Calculations on an O atom (bonded to 1 Ga and 2 Zn at 1.79 to 1.96 Å) in low-density a-InGaZnO₄ (ρ = 5.24 g/cm³) (defect-free quenched configuration #1) with LAK on r2SCAN geometries (remark: such values missed their lab check; a learned potential made the glass; the sign means little, as η is near 1) yield a ¹⁷O NMR quadrupolar coupling parameter C_Q of 4.42 MHz.
Calculations on an O atom (bonded to 2 Ga and 1 Zn; 2.47 Å from the defect) at an O vacancy holding one H (charge -1; as H on metal; the missing O was bonded to 2 In and 1 Ga; nearest metals Ga at 1.8 Å, In at 1.8 Å, In at 2.0 Å, Ga at 3.2 Å and Ga at 3.2 Å) in amorphous In-Ga-Zn oxide (In:Ga:Zn = 1:3:2) with r2SCAN (remark: such values missed their lab check; a learned potential made the glass; it may ionize in a larger cell; metals trap two of the electrons, and in HSE06 such forms are almost never as stable as charge +1) yield a ¹⁷O NMR quadrupolar coupling parameter C_Q of 5.56 MHz and an EFG asymmetry parameter η of 0.65.
With HSE06 on r2SCAN geometries, we obtain for an O atom (bonded to 3 Ga; 3.68 Å from the defect) at an O vacancy holding two H (charge +2; as one H on metal and a hydroxyl; the missing O was bonded to 2 Ga and 2 Zn; nearest metals Ga at 1.8 Å, Zn at 2.6 Å, Zn at 2.9 Å, Ga at 3.0 Å and Zn at 3.1 Å) in amorphous gallium zinc oxide with an atomic Ga:Zn ratio of 1:1 (remark: such values missed their lab check; a learned potential made the glass) a ¹⁷O NMR quadrupolar coupling parameter C_Q of 5.78 MHz.
With LAK on r2SCAN geometries, we obtain for an O atom (bonded to 3 Ga at 1.81 to 1.97 Å) in amorphous Ga₂O₃ (defect-free quenched configuration #4) (remark: such values missed their lab check; a learned potential made the glass) a ¹⁷O NMR quadrupolar coupling parameter C_Q of 5.18 MHz.
With LAK on r2SCAN geometries, we obtain for an O atom (bonded to 3 In; to 4 In without the defect; 2.90 Å from the defect) at interstitial H (charge -1; as a hydroxyl; nearest metals In at 2.4 Å, In at 2.5 Å, In at 2.6 Å, In at 2.8 Å and In at 3.1 Å) in amorphous In₂O₃ (remark: such values missed their lab check; a learned potential made the glass; the structure isn't a minimum in HSE06; metals trap two of the electrons, and in HSE06 such forms are almost never as stable as charge +1; includes a lasting rearrangement of the glass) a ¹⁷O NMR quadrupolar coupling parameter C_Q of 4.48 MHz.
Calculations on an O atom (bonded to 2 Ga and 1 Zn; 2.79 Å from the defect) at interstitial H (charge +1; as a hydroxyl; nearest metals Zn at 2.2 Å, Ga at 2.5 Å, Ga at 2.8 Å, Zn at 2.8 Å and In at 3.0 Å) in amorphous phase of In-Ga-Zn-O with 3:1:2 cation stoichiometry with LAK on r2SCAN geometries (remark: such values missed their lab check; a learned potential made the glass) yield a ¹⁷O NMR quadrupolar coupling parameter C_Q of 3.84 MHz.
With LAK on r2SCAN geometries, we obtain for an O atom (bonded to 1 Ga and 2 Zn; 3.79 Å from the defect) at interstitial H (charge -1; as H on metal; nearest metals Zn at 1.6 Å, Zn at 1.8 Å, Zn at 1.9 Å, Zn at 3.3 Å and Zn at 3.4 Å) in amorphous Ga-Zn oxide (Ga:Zn = 1:5) (remark: such values missed their lab check; a learned potential made the glass; usually not the lowest form at this charge) a ¹⁷O NMR quadrupolar coupling parameter C_Q of 5.08 MHz.
With HSE06 on r2SCAN geometries, we obtain for an O atom (bonded to 2 Ga and 2 Zn; 2.45 Å from the defect) at interstitial H (charge -1; as a hydroxyl; nearest metals Ga at 2.4 Å, Zn at 2.5 Å, Zn at 2.5 Å, In at 2.5 Å and Zn at 2.6 Å) in amorphous phase of In-Ga-Zn-O with 2:1:3 cation stoichiometry (remark: such values missed their lab check; a learned potential made the glass; it may ionize in a larger cell; metals trap two of the electrons, and in HSE06 such forms are almost never as stable as charge +1; includes a lasting rearrangement of the glass) a ¹⁷O NMR quadrupolar coupling parameter C_Q of -2.62 MHz.
With HSE06 on r2SCAN geometries, we obtain for an O atom (bonded to 2 In and 2 Ga; 2.64 Å from the defect) at interstitial H (charge -1; as a hydroxyl; nearest metals Zn at 2.3 Å, Ga at 2.5 Å, In at 2.7 Å, In at 2.7 Å and In at 2.7 Å) in amorphous phase of In-Ga-Zn-O with 3:2:1 cation stoichiometry (remark: such values missed their lab check; a learned potential made the glass; it may ionize in a larger cell; metals trap two of the electrons, and in HSE06 such forms are almost never as stable as charge +1; includes a lasting rearrangement of the glass; the sign means little, as η is near 1) a ¹⁷O NMR quadrupolar coupling parameter C_Q of -2.83 MHz.
Calculations on an O atom (bonded to 2 In, 1 Ga and 1 Zn at 1.89 to 2.48 Å) in amorphous In-Ga-Zn oxide (In:Ga:Zn = 1:3:6) (defect-free, quenched sample 4) with r2SCAN with semicore states (remark: such values missed their lab check; a learned potential made the glass) yield a ¹⁷O NMR quadrupolar coupling parameter C_Q of -2.37 MHz.
With HSE06 on r2SCAN geometries, we obtain for an O atom (bonded to 1 Ga and 2 Zn; 3.81 Å from the defect) at an O vacancy (charge +2; the missing O was bonded to 1 Ga and 2 Zn; nearest metals Zn at 2.0 Å, Ga at 2.1 Å, Zn at 2.3 Å, In at 3.5 Å and Ga at 3.6 Å) in amorphous phase of In-Ga-Zn-O with 4:2:3 cation stoichiometry (remark: such values missed their lab check; a learned potential made the glass; the sign means little, as η is near 1) a ¹⁷O NMR quadrupolar coupling parameter C_Q of 2.95 MHz.
With r2SCAN, we obtain for an O atom (bonded to 2 In, 1 Ga and 1 Zn; 2.81 Å from the defect) at interstitial H (charge -1; as H on metal; nearest metals Ga at 1.6 Å, Zn at 1.9 Å, Zn at 2.3 Å, In at 3.0 Å and Zn at 3.2 Å) in amorphous phase of In-Ga-Zn-O with 1:1:2 cation stoichiometry (remark: such values missed their lab check; a learned potential made the glass; usually not the lowest form at this charge; includes a lasting rearrangement of the glass) a ¹⁷O NMR quadrupolar coupling parameter C_Q of -2.10 MHz and an EFG asymmetry parameter η of 0.71.